When Hg2SnSe4 in #82 is calculated with r2SCAN+rVV10, the net moment is 0.0 μB/atom.